Al₂Ge₂O₇ (space group C2/m, #12) was studied in r²SCAN+D3(BJ), where its electron effective mass equals 0.36 m_e.

Within r²SCAN+D3(BJ)-ATM, Na₂YKI₅Br (space group P1, #1) is found to have an electron effective mass of 2.39 m_e.

Within LDA, Cs2Na3LiSbAs (space group Pm) is found to have a lowest optical phonon at the zone centre (negative if imaginary) of 32.43 cm⁻¹.

Within r²SCAN+D3(BJ), SrN3Cl (space group P21/m) is found to have a static dielectric constant of 8.

Within Stillinger-Weber (force field), Cd2HgS2Te (space group Imm2) (+3% biaxial strain in the (010) plane) is found to have an energy relative to the unstrained cell of 14.47 meV/atom and a mean in-plane stress, positive in tension of 2.742 GPa.

CoNi₅ (space group P4/mmm, #123) (uniaxially strained by +1.6% along [110], zero transverse strain) was studied in r²SCAN+rVV10, where its density of states within about 0.2 eV of the Fermi level equals 1.080 states/eV per atom, its spin polarisation near the Fermi level equals -75.45 % and its largest spin moment on one atom equals 1.996 μB.

Lu₆TaO₁₂ (space group R-3, #148) was studied in r2SCAN, where its volume equals 13 Å³/atom.

Within vdW-DF-C09, BaMgIn₃ (space group I-4m2, #119) (under biaxial strain of -0.5% in the (001) plane) is found to have a density of states within about 0.2 eV of the Fermi level of 0.311 states/eV per atom, an energy relative to the unstrained cell of 0.249 meV/atom and a mean in-plane stress, positive in tension of -0.373 GPa.

AgNCO (space group Cmcm, #63) was studied in r²SCAN+D3(BJ), where its volume equals 15 Å³/atom.

Within vdW-DF2, Ag2CdGeSe3Te (space group Cm) (+1.6% biaxial strain in the (010) plane) is found to have a lowest optical phonon at the zone centre (negative if imaginary) of 23.23 cm⁻¹.

Within DD-RSH-CAM, ordered Cs₀.₅Rb₀.₅NaSe (space group P4mm, #99) is found to have a theoretical band gap of 3.9 eV.

GdCo₂Si₂ (space group I4/mmm, #139) was studied in r2SCAN, where its volume equals 15 Å³/atom.